Simulation summary

We ran r2SCAN+U on orthorhombic CaV2O4 [Fddd] and found that its V 3d PDOS per atom integrated over occupied states is 3.1, its mean energy of the filled vanadium 3d states measured from the valence band edge is -2.28 eV, its O 2p PDOS per atom integrated over occupied states is 5.1 and its mean energy of the filled oxygen 2p states measured from the valence band edge is -4.14 eV.

We ran r²SCAN on rhombohedral Ba10N5ClF4 [R-3m] and found that its Ba 5p PDOS per atom integrated over occupied states is 5.9, its mean energy of the filled barium 5p states measured from the valence band edge is -12.54 eV, its N 2p PDOS per atom integrated over occupied states is 4.8, its mean energy of the filled nitrogen 2p states measured from the valence band edge is -0.41 eV, its Cl 3p PDOS per atom integrated over occupied states is 5.7 and its mean energy of the filled chlorine 3p states measured from the valence band edge is -4.51 eV.

We ran r²SCAN on Sc4MgC2S [P-6m2] and found that its Sc 3d PDOS per atom integrated over occupied states is 1.7, its barycentre of the filled part of the Sc 3d band referenced to the Fermi energy is -2.61 eV, its C 2p PDOS per atom integrated over occupied states is 3.6, its barycentre of the filled part of the C 2p band referenced to the Fermi energy is -2.25 eV, its S 3p PDOS per atom integrated over occupied states is 4.8 and its barycentre of the filled part of the S 3p band referenced to the Fermi energy is -4.32 eV.

When cubic Pt4Sn12Bi [Im-3] is calculated with r²SCAN, the Bi 6s PDOS per atom integrated over occupied states is 1.9, the barycentre of the filled part of the Bi 6s band referenced to the Fermi energy is -10.99 eV, the Bi 6p PDOS per atom integrated over occupied states is 2.8 and the barycentre of the filled part of the Bi 6p band referenced to the Fermi energy is -2.70 eV.